We ran optB88-vdW//rev-vdW-DF2 on SiCl2SiCl3 on Si-terminated tetragonal MoSi2(112) with 7.3 preadsorbed N atoms per nm² (in-plane cell area 1.24 nm²) (remark: the same calculation in rev-vdW-DF2 missed its lab check on clean surfaces; the surface itself rearranges; the layer has a lower arrangement that the search missed; may include a further rebuilding of the surface) and found that its formation energy E_f with respect to gaseous HCl, SiH4 and H2 is -5.39 eV and its ΔΔE_ads vs. clean surface (positive = weaker binding) is 0.22 eV.
We ran ωB97X-D3(BJ) on gaseous FeCpH(CO) (name: carbonyl(cyclopentadienyl)hydridoiron) and found that its vibrational zero-point energy is 2.713 eV.
We ran RPBE on Cl on a lattice site in cubic Mo (Im-3m, no. 229) (remark: not checked against measurements) and found that its ΔEf relative to the most stable Cl site is 0.00 eV.
We ran harmonic transition-state theory on r2SCAN+rVV10//rev-vdW-DF2 on AlH(CH3)2Cl(ads) → AlH(CH3)Cl(ads) + CH3(ads) on mixed-terminated (Al/Ir) IrAl(110) (remark: the same calculation in rev-vdW-DF2 missed its lab check on barriers; a bond is so stretched that an adsorbate may be little more than its pieces; the barrier may be far too high, as the path may not begin at the reactant's lowest pose; no saddle, as the path falls straight to the products) and found that its 200 °C forward rate constant, log10(k/s⁻¹) is 12.1, its 300 °C forward rate constant, log10(k/s⁻¹) is 12.3, its 400 °C forward rate constant, log10(k/s⁻¹) is 12.4 and its log10 of the site-normalized backward rate constant in s⁻¹ at unit coverages, 300 °C is 8.2.
When the second intermediate in the aqueous cleavage of the Si-O bond of Si(OSiH3)2(CH3)-OSiH3 (a cluster model of a low-k organosilicate) by water (3 further explicit waters, in pure water, associative path; at this point: adduct) is calculated with ωB97M-V/SMD//B3LYP-D4, the Wiberg bond index of the Si–O bond to the leaving group is 0.53, the net atomic charge of the silicon centre from intrinsic atomic orbitals is 1.78 e and the IAO charge on the leaving O is -1.01 e.
When a C atom (in C3H11HfO6Ti; bonded to 3 H and O; one of 3 alike) of the adsorbed product of the step Hf-O-H* + Ti(OMe)4 → Hf-O-Ti(OMe)3* + MeOH (earlier: HfCl4 binds at O-H and loses Cl as HCl, then H2O replaces the grafted group's Cl with OH, releasing HCl (three times)) on α-cristobalite SiO2(101) surface with 4.9 single silanol groups per nm² (adsorbed at a surface density of 0.61 × 10¹⁴ per cm²) is calculated with PBEsol ΔSCF on r2SCAN+rVV10 geometries (remark: not checked against measurements; the product may have lower forms), the core-level C 1s binding-energy shift (relative to C bonded to 3 H and O in gaseous Ti(OMe)4) is 0.59 eV.
When CH3C(C)CHC(C)C* → CH3C(C)CHCC* + C* on Ru(0001) is calculated with harmonic transition-state theory on RPBE//rev-vdW-DF2, the 200 °C forward rate constant, log10(k/s⁻¹) is 3.6, the 300 °C forward rate constant, log10(k/s⁻¹) is 5.4, the 400 °C forward rate constant, log10(k/s⁻¹) is 6.6 and the log10 of the site-normalized backward rate constant in s⁻¹ at unit coverages, 300 °C is 2.1.
We ran scalar-relativistic r2SCAN on a free pair of neutral chlorine and rhodium atoms (lowest-energy state found, ratio of the interatomic potential to the unscreened nuclear repulsion) (remark: not checked against measurements) and found that its screening function χ at an internuclear separation of 0.25 Å is 0.186, its screening function χ at an internuclear separation of 0.3 Å is 0.148, its screening function χ at an internuclear separation of 0.35 Å is 0.120, its screening function χ at an internuclear separation of 0.4 Å is 0.0954, its screening function χ at an internuclear separation of 0.45 Å is 0.0767 and its screening function χ at an internuclear separation of 0.5 Å is 0.0627.
We ran DFT-r2SCAN on Si on B's site next to interstitial H in BN (F-43m) (in its lowest form at each charge) (remark: the pair may not be bound; not checked against measurements) and found that its ΔV_rel (q = +2, EF = EV) is 11.9 Å³, its V_rel (q = +2, EF = CBM) is 12.9 Å³, its minimum dE_f/dε over defect orientations for biaxial tensile strain in the (001) plane, q = +2, EF at the VBM is -473 meV/%, its maximum dE_f/dε over defect orientations for biaxial tensile strain in the (001) plane, q = +2, EF at the VBM is -431 meV/%, its strain derivative of the defect formation energy for uniaxial stress along [110] (tensile strain positive), charge state +2, EF at the VBM, minimum over defect orientations is -312 meV/% and its max ∂E_form/∂ε for [110] uniaxial stress, tension positive, maximum taken over orientations, charge state q = +2, εF = VBM is -161 meV/%.
We ran r2SCAN with semicore states on amorphous In-Ga-Zn-O (In:Ga:Zn = 4:2:3) (defects: none) (remark: such values missed their lab check; a learned potential made the glass) and found that its ¹⁷O C_Q magnitude averaged over sites and over 6 quenched models is 3.43 MHz, its average absolute oxygen-17 quadrupole coupling constant C_Q (smallest of 6 quenched samples) is 3.32 MHz, its maximum over 6 quenched structures of the average absolute quadrupolar coupling C_Q for ¹⁷O is 3.61 MHz, its scatter (1σ) of the mean size of the quadrupole coupling C_Q of ¹⁷O (over 6 quenched samples) is 0.12 MHz, its mean size of the quadrupole coupling C_Q of ⁶⁷Zn (mean over 6 quenched samples) is 22.3 MHz and its mean size of the quadrupole coupling C_Q of ⁶⁷Zn (lowest of 6 quenched samples) is 20.0 MHz.
We ran scalar-relativistic LDA on a free pair of neutral krypton and barium atoms (lowest state found, E(AB) − E(A) − E(B)) (remark: not checked against measurements) and found that its interaction energy at a separation of 0.35 Å is 7852.2 eV, its interaction energy at a separation of 0.4 Å is 5378.2 eV, its interaction energy at a separation of 0.45 Å is 3819.8 eV, its interaction energy at a separation of 0.5 Å is 2818.3 eV, its interaction energy at a separation of 0.6 Å is 1639.4 eV and its interaction energy at a separation of 0.7 Å is 976.0 eV.
We ran PBE0-D3(BJ) on the gas-phase reaction Al(CH3CH(CH2)CH3)F2 → AlF2 + CH3CH(CH2)CH3 (remark: not checked against measurements) and found that its reaction enthalpy at 298 K is 325.3 kJ/mol and its reaction entropy ΔS at T = 298 K and p = 1 bar is 185 J/(mol K).
We ran LAK on r2SCAN geometries on a Zn atom (neighbours O at 1.87 and 1.91 Å; nearest metal In at 2.91 Å; 1.84 Å from the defect) at an O vacancy holding one H (charge 0; as H on metal; the missing O was bonded to 1 In and 2 Zn; nearest metals Zn at 1.8 Å, In at 1.9 Å, Zn at 2.1 Å, Zn at 2.5 Å and Zn at 3.2 Å) in low-density amorphous structure of InGaZnO4 at 5.24 grams per cubic centimetre (remark: not checked against measurements; a learned potential made the glass; the isotropic part lacks core polarization; this form is never the stable one in HSE06) and found that its zinc-67 isotropic hyperfine constant is 201 MHz, its ⁶⁷Zn hyperfine coupling Axx (smallest-magnitude principal value) is 190 MHz, its intermediate-magnitude principal value of the ⁶⁷Zn hyperfine tensor is 195 MHz and its ⁶⁷Zn hyperfine principal value (largest in magnitude) is 217 MHz.
We ran r2SCAN+rVV10 on m-HfO2(-111) with 2.3 terminal and 2.3 bridging OH nm⁻², after Cl substitution of 0.8 OH nm⁻² (surface area of 1.31 nm² per cell) (remark: from a provisional projection) and found that its ICOHP_avg,before of retained Hf–O back bonds for surface Hf that ends up bonded to 1 added Cl is -4.13 eV and its mean ICOHP of the intact Hf–O back bonds after modification, for surface Hf bonded to 1 added Cl is -4.37 eV.
When wurtzite GaN co-doped with Ca (16.7% of cation sites) and Ti (16.7% of cation sites) (zero pressure, one Ga32Ca8Ti8N48 SQS) is calculated with DFT-r2SCAN (remark: not checked against measurements), the longitudinal acoustic velocity along c (open circuit) is 7.05 km/s.
When a complex of H in an interstitial position and O in an interstitial position in β-Si3N4 (charge 0, spin 1/2, about C1 symmetry, nucleus: Si with 4 N at 1.73 to 1.74 Å, 2.96 Å from the atom with the most spin) is calculated with DD-PBE0 on HSE06 geometries (remark: this charge is never the stable one), the net unpaired spin inside the atomic Voronoi polyhedron is -0.001 electrons.
We ran DFT-HSE06 on Mg on Ti's site next to N on O's site in anatase TiO2 (I41/amd) (in its lowest form at each charge) (remark: not checked against measurements) and found that its relaxation volume ΔV_rel of the 0 charge state is 12.4 Å³.
When a complex of a vacant As site and H in an interstitial position in CuAu-I ordered In0.5Ga0.5As (P-4m2, no. 115) (alloy with ordered site occupancies, energetically preferred defect structure taken separately for each charge) is calculated with DFT-HSE06 (remark: not checked against measurements), the lowest diagonal component of the elastic dipole tensor in its principal axes, for charge state +2 and a Fermi level at the valence band edge (positive if it swells the crystal) is -1.7 eV, the P2 (principal elastic dipole components ordered P1 ≤ P2 ≤ P3, positive = expansive), q = +2, EF = E_VBM is 1.4 eV and the maximum principal elastic dipole, charge +2, EF − E_VBM = 0 (positive for expansion) is 11.3 eV.
We ran r2SCAN+rVV10 + harmonic transition-state theory on rescaled r2SCAN geometries and vibrations on diffusion of interstitial Cl in cubic Ir (Fm-3m, no. 225) (p(HCl) = p(H2) = 1 bar, assuming a dilute solution and no compound formation) (remark: not checked against measurements; the small cell strains the interstitial, raising its energy; the small cell strains the saddle, raising its energy) and found that its log10 permeability in atoms/(m·s) at 100 °C is -136.0, its log10 permeability in atoms/(m·s) at 400 °C is -67.8 and its log10 permeability in atoms/(m·s) at 800 °C is -36.1.
When SiCH2CHCH2 adsorbed on Ni/Si-terminated NiSi(111) is calculated with RPBE//rev-vdW-DF2 (remark: the same calculation in rev-vdW-DF2 missed its lab check; a pose that displaces a surface atom is lower), the formation energy E_f with respect to gaseous CH4, SiH4 and H2 is 2.60 eV.
We ran r2SCAN+rVV10 on a (111) MgO/BeO superlattice in the rock-salt structure (fully relaxed C2/m cell, repeat of 3 + 1 cation layers) (remark: not checked against measurements; the rock-salt cell is probably only metastable) and found that its normalised weight w_O at the valence band edge is 0.97, its oxygen character of the conduction-band-edge states is 0.51, its magnesium character of the conduction-band-edge states is 0.38 and its beryllium character of the conduction-band-edge states is 0.11.
We ran LC-ωPBE-D3(BJ)/SMD//B3LYP-D4 on the aqueous cleavage of the Si-C bond of SiF-CH2 at a corner of the cage Si4(CH2)6, whose other corners bear H (a cluster model of SiC) by HF (extra explicit waters: 3, etchant: 1 M, mechanism: associative) (remark: this method missed its lab check) and found that its relative Gibbs energy of the pre-reactive complex (25 °C, separated reactants as zero) is 29.9 kJ/mol, its ΔGIM relative to the sum of the isolated reactants (adduct intermediate, T = 25 °C) is 133.8 kJ/mol, its G_rel of TS2 (Si–C scission + 2 H transfers, 25 °C, zero at isolated reactants) is 185.7 kJ/mol and its product-complex free energy at 25 °C, referenced to the free reactants is -50.5 kJ/mol.
We ran r2SCAN+rVV10 on a single N atom interacting with a perfect free-standing monolayer of 1H-WS2 (at a site where it displaces an atom of the sheet) (remark: bonds of the sheet break open) and found that its absolute height relative to the sheet midplane is 1.14 angstrom, its lateral distance from the defect center is 1.79 angstrom, its smallest separation between the guest nitrogen and any sulfur atom of the host sheet is 1.66 angstrom and its smallest separation between the guest nitrogen and any tungsten atom of the host sheet is 2.13 angstrom.
When gaseous YHEt2 (name: diethylhydridoyttrium) is calculated with binary-encounter-Bethe (BEB) theory on Hartree-Fock orbitals with an ωB97M-V threshold (remark: not checked against measurements; Hartree-Fock's electronic state may differ from DFT's), the electron-impact ionisation rate coefficient for Maxwellian electrons at kT = 2 eV is 1.1e-15 m³/s, the electron-impact ionisation rate coefficient for Maxwellian electrons at kT = 3 eV is 6.3e-15 m³/s, the electron-impact ionisation rate coefficient for Maxwellian electrons at kT = 5 eV is 3.2e-14 m³/s and the electron-impact ionisation rate coefficient for Maxwellian electrons at kT = 10 eV is 1.4e-13 m³/s.
When a tetragonal PbTiO3(001) thin film (space group P4mm) with platinum (001) top and bottom electrodes shorted together (17 cation planes thick, ending in PbO, fcc Pt strained to fit the film, abrupt single-domain model, with Ca in place of all the outermost cations at its top interface, polarized away from the top interface) is calculated with RPBE on r2SCAN+rVV10 geometries (remark: not checked against measurements), the top-contact Schottky barrier for electrons minus that of the stoichiometric contact is 0.18 eV.
When a regular Hf atom (as a self-trapping site) (charge -1; spin moment 1 μB; 2.0 Å into the amorphous HfO2 from the interface; nearest its centre are Hf at 0.0 Å, O at 2.1 Å and O at 2.1 Å) in a stack of bilayer of a-HfO2 on top of a-SiO2 is calculated with PBEsol on HSE06 geometries (remark: atoms' shifts narrowly missed their lab check; one small model of the interface; includes a wider rearrangement of the stack), the initial-state O 1s BE with the defect minus that without it, for one atom 2.3 Å from the defect center is 0.12 eV, the initial-state Hf 4f BE with the defect minus that without it, for one atom 3.0 Å from the defect center is -0.70 eV, the defect-induced chemical shift of the hafnium 4f binding energy (initial state, one atom, lower-valued of 2 environments at 3.2 Å from the defect centre) is -0.26 eV, the defect-induced Hf 4f core-level binding energy shift (initial-state approximation, single atom at 3.2 Å from the defect centre, higher-valued of 2 groups there) is -0.03 eV, the initial-state O 1s BE with the defect minus that without it, for one atom 3.3 Å from the defect center is -0.17 eV and the initial-state Hf 4f BE with the defect minus that without it, for one atom 3.4 Å from the defect center is -0.13 eV.
We ran PBE0-D3(BJ)//ωB97X-D3(BJ) on the gas-phase dissociative electron attachment e⁻ + tBuCOOH → tBu⁻ + HOCO (parent molecule: pivalic acid) (remark: not checked against measurements) and found that its 0 K thermochemical threshold energy is 3.88 eV.
When B4-type GaN with 25% of its cation sites occupied by Sc, columnar dopant ordering along the c axis (unstrained Ga36Sc12N48 supercell) is calculated with r2SCAN+rVV10 (remark: not checked against measurements), the electromechanical coupling coefficient k_t² is 6.0 %.
We ran rev-vdW-DF2//r2SCAN+rVV10 on F-doped monolayer MoS2, F substituting for S at 8.6 nm⁻² (surface area of 1.40 nm² per cell) (remark: a rebuilt layer, which a real surface needn't reach) and found that its modification-induced vacuum level shift, measured against the potential deep inside the slab is -0.23 eV.
We ran ωB97M-V//ωB97X-D3(BJ) on gaseous IrOBr2 (name: dibromooxoiridium) (remark: not checked against measurements; unsure, as CCSD(T) disagrees) and found that its ionisation energy (vertical) is 9.66 eV.
We ran transition-state theory on rev-vdW-DF2//r2SCAN+rVV10 on the reaction Mo(cht)(CO)3 → Mo(cht)(CO)2* + CO* (Mo(cht)(CO)3 = tricarbonyl(cycloheptatriene)molybdenum) on bare TiSi2 (C54) (001) (surface cell area 1.57 nm², p = 10 Pa) (remark: this method missed its lab check on sticking probabilities; a lower, reacted state exists; a structure isn't fully relaxed; includes a rearrangement of the surface; its electronic state is in doubt; other bonds change too; the adsorbed molecule has a nearly broken bond; the product can fall back, so it assumes a further step that takes 1 s; the slab has a lower form) and found that its log10(net TOF / s⁻¹) at 150 °C, without competing reactions is 1.3, its log10(net TOF / s⁻¹) at 250 °C, without competing reactions is 1.1, its log10(net TOF / s⁻¹) at 350 °C, without competing reactions is 1.0 and its log10(net TOF / s⁻¹) at 450 °C, without competing reactions is 0.9.
When the reaction [CH3S]* + Ru(tmm)(CO)3 → [CH3S]Ru(tmm)(CO)2* + CO (Ru(tmm)(CO)3 = tricarbonyl(trimethylenemethane)ruthenium) at a full inhibitor layer of methanethiol (bound by MeSH → CH3S* + ½ H2; 6.2 per nm²), less one molecule per cell, on clean (100) surface of TiN (surface cell area 1.78 nm², p = 10 Pa) is calculated with transition-state theory on optB88-vdW//r2SCAN+rVV10 (remark: not checked against measurements; an unconfirmed saddle; with estimated vibrations), the kB T² d ln k/dT for the reaction from the adsorbed state at 250 °C is 1.65 eV, the log10 of the rate constant from the adsorbed state in s⁻¹ at 250 °C is -4.6, the log10(k_−1/s⁻¹) for the reverse step at 250 °C is 11.5 and the log10 of the reactive sticking coefficient at 250 °C is -19.2.